Simulation summary

Compound & System & Theory & Remark & Ga 2p3/2 core ionization energy (relative to the vacuum level of the surface with no adsorbate, calibrated using one experimental peak) [eV] \\
\hline
adsorbate-free β-Ga$_{2}$O$_{3}$(010) & surface Ga atom (bonded to 4 O, and to Cl of the adsorbate; 0.3 Å below the adsorbate-free surface's top heavy atom) beside reacted ZrCl4 (split into Cl3Zr (on Ga and O) and Cl (on Ga)), 0.73 nm⁻² coverage & r2SCAN ΔSCF on r2SCAN+rVV10 geometries & its lab check passed, but had no case like this; the surface is metastable, as it has a lower form; its calibration, in a metal, may not carry over; other products may be lower & 1123.24 \\
bare In0.5Ga0.5As(110) & surface Ga atom (bonded to 3 As, and to Cl of the adsorbate; 0.7 Å below the adsorbate-free surface's top heavy atom) beside intact adsorbed Cl2, coverage 0.69 per nm² & HSE06 ΔSCF on r2SCAN+rVV10 geometries & its lab check passed, but had no case like this; the alloy is an ordered stand-in; its calibration, in a metal, may not carry over; at best metastable, as a reacted form is lower & 1122.11 \\